When the reaction OH* + CF3COOH → O2CCF3* + H2O (surface group's replacement) on hydroxylated β-Ga₂O₃(010) surface (5.8 terminal OH nm⁻², 5.8 bridging OH nm⁻²) (1.37 nm² surface cell) is calculated with r2SCAN+rVV10, the d_Ga-O (new bond, final state) is 2.19 angstrom. We ran r2SCAN+rVV10 on the reaction O-H* + O-GaMe2* → (O)2GaMe* + CH4 (later ligand exchange; following O-H* + GaMe3 → O-GaMe2* + CH4; the grafted Ga is bonded to one O and one OH of the surface) on hydroxylated In₂O₃ (bixbyite) (111), 3.4 bridging OH/nm^2 (1.78 nm² surface cell) (remark: may be largely strain) and found that its d_Ga-O (new bond, final state) is 2.03 angstrom. When the reaction O-H* + O-GaMe2* → (O)2GaMe* + CH4 (later ligand exchange; following O-H* + GaMe3 → O-GaMe2* + CH4; the grafted Ga is bonded to two O of the surface) on a-InGaZnO₄ surface, OH coverage 6.9 nm⁻² (1.16 nm² surface cell) is calculated with r2SCAN+rVV10 (remark: one patch of a glass that a learned potential made; other bonds change too), the d_Ga-O (new bond, final state) is 1.82 angstrom.